DFT results

Q: What does rev-vdW-DF2 give for an atomically thin sheet of α-SnO (4-layer stack)?
A: The IP is 4.45 eV.
In experiments on SnO (P4/nmm), the ionisation energy is 4.65 eV (film, p-type, measured in air, photoelectron spectroscopy in air).